Computed values

amorphous InGaZnO4 (cooled at 270 K/ps), O atom (bonded to 2 In, 1 Ga and 1 Zn at 1.93 to 2.28 Å), defect-free, quenched sample 8 / LAK on r2SCAN geometries (remark: such values missed their lab check; a learned potential made the glass) / ¹⁷O quadrupole coupling constant (C_Q): 4.79 MHz
amorphous Ga-Zn oxide (Ga:Zn = 1:1), O atom (bonded to 1 Ga and 3 Zn; 2.77 Å from the defect) at interstitial H (charge -1; as a hydroxyl; nearest metals Ga at 2.4 Å, Zn at 2.4 Å, Zn at 2.7 Å, Zn at 3.1 Å and Zn at 3.2 Å) / LAK on r2SCAN geometries (remark: such values missed their lab check; a learned potential made the glass; metals trap two of the electrons, and in HSE06 such forms are almost never as stable as charge +1; includes a lasting rearrangement of the glass) / ¹⁷O quadrupole coupling constant (C_Q): 4.13 MHz
amorphous InGaZnO_x (In/Ga/Zn molar ratio 2/3/1), O atom (bonded to 1 In, 1 Ga and 1 Zn at 1.89 to 2.08 Å), defect-free, quenched sample 2 / r2SCAN with semicore states (remark: such values missed their lab check; a learned potential made the glass) / ¹⁷O quadrupole coupling constant (C_Q): 5.44 MHz
amorphous In-Ga-Zn oxide (In:Ga:Zn = 2:2:1), O atom (bonded to 2 In and 1 Ga at 1.89 to 2.31 Å), defect-free, quenched sample 1 / LAK on r2SCAN geometries (remark: such values missed their lab check; a learned potential made the glass) / ¹⁷O quadrupole coupling constant (C_Q): -3.54 MHz